First-principles data

Q: What does rVV10 give for hexagonal BaI₂InP (space group P6̄m2, No. 187) (external pressure of 6 GPa)?
A: The volume is 34.8 Å³/atom.

Task: estimate the GGA-PBE result for cubic Cs₂F₆Pb (space group Fm3̄m, No. 225) (external pressure of 2 GPa).
Answer: volume 20.9 Å³/atom

Q: What does PBE+D3(BJ) give for W2Hf2S7Se (space group Pm)?
A: The volume is 19.4 Å³/atom.

Task: estimate the r²SCAN result for Ba2SrHf3O9 (space group P4/mmm).
Answer: volume 14.2 Å³/atom